Calculated properties

When an O atom (bonded to 1 Ga and 2 Zn at 1.84 to 1.98 Å) in non-crystalline InGaZnO4 (non-defective cell, melt-quench realization 4) is calculated with LAK on r²SCAN geometries (remark: such values missed their lab check; a learned potential made the glass), the electric quadrupole coupling constant C_Q of the O-17 nucleus is 3.93 MHz. When an Ir_6 cluster adsorbed on the α-cristobalite SiO2(101) surface at a coverage of 4.9 single silanols/nm² (prior to any reaction with the substrate) is calculated with r²SCAN+rVV10 (remark: this method missed its lab check; may include a change of the surface itself; rests on an intact structure that is metastable against reacting with the surface; the program warned about an electronic state; the flat form isn't level), the energy of the heaped or upright form less the flat-lying form is -1.01 eV. When a H–H defect pair (H_{i}–H_{i}) in 4H-silicon carbide [P6_3mc, #186] (4H polytype, charge -1, spin 1/2, about C1 symmetry, nucleus: Si with 1 H at 1.81 Å and 4 C at 1.89 to 1.94 Å, 3.88 Å from the atom with the most spin) is calculated with HSE (remark: this charge is never the stable one; the isotropic part lacks core polarization), the ²⁹Si HFC A_xx (principal value of smallest magnitude) is -58.9 MHz, the ²⁹Si principal hyperfine coupling constant (intermediate in magnitude) is -59.7 MHz and the largest-magnitude principal value of the ²⁹Si hyperfine tensor is -72.9 MHz. When the jump of one solute Ge atom into a neighboring Rh vacancy in Rh [Fm-3m] (2.69 Å jump with fractional vector 0, 0.5, 0.5) is calculated with RPBE + a wind-force scattering model (remark: the same calculation in r2SCAN missed its lab check; its sign is often wrong in transition metals), the electromigration wind-force coefficient K, Z*_wind × ρ, with j parallel to the jump vector (negative = force in the direction of electron flow) is 58 micro-ohm cm. We ran PBEsol + Boltzmann transport on Mo [Im-3m] and found that its λ_mfp at 295 K, from ρλ/ρ_e-ph is 11.3 nm and its current-weighted electron mean free path at 295 K is 13.0 nm. When the reaction CH2C(C)CHC* → CH2CCHC* + C* on Ru(0001) precovered with 9.8 O per nm² (1.02 nm² cell) is calculated with rev-vdW-DF2 (remark: this method missed its lab check on clean surfaces' barriers; the layer rearranges into a higher form than its reference, and a lower one may exist; the barrier may be too high, as the path starts above the reactants' lowest state), the activation barrier relative to the adsorbed reactant is 1.98 eV and the reverse activation energy relative to the separately adsorbed products is 0.94 eV. When diffusion of the Si self-interstitial along the coincidence interface of tetragonal WSi2(110) with Ti-terminated TiN(111) (4:9 surface unit cells, twist angle 0.2°, in-plane strain in TiN of 1.2% and 0.4%) is calculated with GGA-PBEsol (remark: the same calculation in r2SCAN missed its lab check; an idealized interface), the barrier height for diffusive migration along [-111] is 0.86 eV, the migration energy in the plane, orthogonal to [-111] is 0.86 eV, the lowest-direction migration energy relative to bulk is 0.43 eV and the migration barrier in the easiest direction minus the bulk's, plus the segregation energy is -2.62 eV. We ran r²SCAN ΔSCF on F at an interstitial site in monoclinic hafnia (charge -1, atom: Hf with 7 O at 2.05 to 2.29 Å and 1 F at 2.14 Å, 2.1 Å from the defect) (remark: such values missed their lab check, which had only other elements; the frozen core may make Hf's shifts 10 to 20% too large) and found that its Hf 4f core-level binding energy shift from the defect-free crystal is -0.18 eV, its initial-state Hf 4f binding-energy shift with respect to the pristine crystal is -0.16 eV and its final-state contribution to the Hf 4f core-level shift relative to the perfect crystal is -0.02 eV. When the band of the Ge-Cl stretch of Cl bonded to Ge (one mode per cell) at the reacting site before the step Cl* + H* → HCl(g) (at neighbouring atoms of two dimers in one row (Ge-Cl and Ge-H)) on otherwise clean Si(001)-(2×1) surface (2.4 nm² surface cell) is calculated with GGA-PBEsol, the vibrational frequency in the harmonic approximation is 364 cm⁻¹. When WCl* + * → W* + Cl* on W(110), with * a surface site is calculated with harmonic transition-state theory on rev-vdW-DF2 (remark: this method missed its lab check on barriers), the log₁₀ of the forward rate constant k_f (s⁻¹) at 200 °C is 7.5, the log₁₀ of the forward rate constant k_f (s⁻¹) at 300 °C is 8.4, the log₁₀ of the forward rate constant k_f (s⁻¹) at 400 °C is 9.0 and the log10 of the reverse rate constant in s⁻¹ at 300 °C, per site at unit coverages is 8.6. When gas-phase Ir(CO)⁺ production via e⁻ + Ir(CO)(N2) → Ir(CO)⁺ + N2 + 2e⁻ is calculated with B2GP-PLYP-D3(BJ)//ωB97X-D3(BJ) (remark: not checked against measurements), the thermochemical threshold at 0 K is 9.93 eV.